First-principles data

Crystal & Symmetry & Case & Theory & Remark & Ionization potential [eV] \\
\hline
NaAg$_{2}$TlSe$_{2}$ & P$\bar{3}$m1 & (11$\bar{2}$0)-oriented surface, 6.7 Å film & hybrid DFT (HSE06) & - & 5.24 \\
silver chromium thiophosphate & P2/c & isolated sheet, 2 layers & r2SCAN+rVV10 & not the ground state & 6.22 \\
ordered Mg$_{0.5}$Cd$_{0.5}$S$_{0.75}$Se$_{0.25}$ & Cm & (010)-oriented surface, 8.2 Å film & r2SCAN+D3(BJ)-ATM & - & 6.39 \\
NiGeO$_{3}$ & R$\bar{3}$ & (0001)-oriented surface, 4.5 Å film & DFT (PBEsol) & - & 5.43 \\
ordered GeS$_{0.5}$Se$_{0.25}$Te$_{0.25}$ & R3m & (11$\bar{2}$0)-oriented surface, 5.9 Å film & HSEsol & - & 5.39 \\
AuGaSe2 & Pna21 & (100) surface, 10.1 Å film & optB86b-vdW & - & 5.45 \\
CuCd$_{2}$GaS$_{4}$ & Cm & (010)-oriented surface, 7.8 Å film & DFT (r2SCAN) & - & 5.23 \\
Ag$_{2}$ZnSiS$_{4}$ & Pmn2$_{1}$ & (010)-oriented surface, 13.8 Å film & DFT (r2SCAN) & - & 5.50 \\
zircon gadolinium vanadate & - & (100)-oriented surface, 7.2 Å film & DFT (r2SCAN) & - & 7.55 \\
MgHgTe2 & I-42d & (110) surface, 11.4 Å film & DFT (PBEsol) & - & 5.35 \\
In4PAs3 & Cm & (010) surface, 4.3 Å film & DFT (PBEsol) & - & 5.18 \\
Ra2TeH2 & I4/mmm & (101) surface, 8.5 Å film & TASK & - & 2.47 \\
ordered Cs$_{0.5}$K$_{0.5}$CdP & P$\bar{3}$m1 & (11$\bar{2}$0)-oriented surface, 6.6 Å film & DFT (PBEsol) & - & 3.78 \\
Cr$_{2}$Ag$_{2}$SbS$_{6}$ & C2/m & (010)-oriented surface, 16.1 Å film & DFT (PBEsol) & - & 5.12 \\
Al2PSb & Pmc21 & (110) surface, 10.6 Å film & SCAN+rVV10 & - & 5.47 \\
MgSb$_{2}$F$_{8}$ & C2/m & isolated sheet, 1 layer & r2SCAN+D3(BJ) & - & 7.16 \\
NaCN4H3O & Pmma & sheet, 1 layer & PBEsol+D3(BJ) & - & 6.46 \\
RbKAu2 & Amm2 & (110) surface, 10.0 Å film & DFT (r2SCAN) & - & 3.22 \\
Al3P2Sb & Imm2 & (010) surface, 12.1 Å film & DFT (r2SCAN) & - & 4.88 \\
strontium molybdate & Cmcm & (100)-oriented surface, 3.8 Å film & DFT (PBEsol) & - & 7.23 \\
Mg$_{3}$S$_{2}$Se & Immm & (100)-oriented surface, 5.6 Å film & hybrid DFT (HSE06) & - & 5.19 \\
WMo$_{2}$S$_{3}$Te$_{3}$ & Cm & isolated sheet, 1 layer & HSE06+D3(BJ) & doubtful & 6.26 \\
ZnGa$_{4}$As$_{4}$S & R3m & (11$\bar{2}$0)-oriented surface, 7.9 Å film & HISS+SOC & - & 5.77 \\
antifluorite magnesium germanide & Fm$\bar{3}$m & (111)-oriented surface, 14.7 Å film & PBEsol+D3(BJ) & - & 3.29 \\
K$_{2}$ThAu$_{2}$Te$_{4}$ & C2/m & (100)-oriented surface, 8.1 Å film & revTPSS & - & 4.31 \\
NaCdPS$_{4}$ & I$\bar{4}$ & (100)-oriented surface, 9.6 Å film & DFT (PBEsol) & - & 5.86 \\
ScWN3 & P21/m & (010) surface, 6.9 Å film & DFT (r2SCAN) & - & 4.54 \\
La$_{2}$AgP$_{2}$O & C2/m & (110)-oriented surface, 8.0 Å film & r2SCAN+D3(BJ) & - & 3.22 \\
SrCuAs & P$\bar{6}$m2 & (11$\bar{2}$0)-oriented surface, 8.3 Å film & DFT (PBEsol) & - & 3.34 \\
cesium tetrafluoroarsenate(III) & C2 & (100)-oriented surface, 19.0 Å film & hybrid DFT (HSE06) & - & 7.68 \\
In$_{6}$PSb$_{5}$ & C2 & (100)-oriented surface, 13.6 Å film & DFT (PBEsol) & - & 4.59 \\
CdInSbSe & R3m & (11-20) surface, 13.4 Å film & DFT (PBEsol) & - & 4.94 \\